Computed values

We ran r2SCAN+rVV10 on the reaction [C8H10O2Si]H* + RuO4 → [C8H10O2Si]ORuO2(OH)* at a full inhibitor layer of trimethoxy(phenyl)silane (bound by SiPh(OMe)3 + H* → SiC8H11O2* + CH4O; 2.1 per nm²) on a-SiO2 with an OH site density of 4.1 sites/nm² (1.45 nm² cell) (remark: one patch of a glass that a learned potential made; the slab has a lower form) and found that its H–O distance between the reacting atoms in the transition state is 1.17 angstrom, its C–O distance between the reacting atoms in the transition state is 2.56 angstrom and its C–H distance between the reacting atoms in the transition state is 1.41 angstrom.